First-principles data

- Mo(110) (clean surface), MoO2Cl2 adsorbed on a full inhibitor layer of trimethylamine (bound by NMe3 → C3H8N* + ½ H2; 3.3 per nm²), less one molecule per cell,, 1.54 nm² cell: r2SCAN+rVV10 (remark: a better pose may have been missed) smallest adsorbate–substrate Mo–Mo separation 2.65 Å, height of the precursor's Mo relative to the undisturbed layer's topmost non-H atom -1.2 Å, Q_Bader(adsorbate) -2.24 e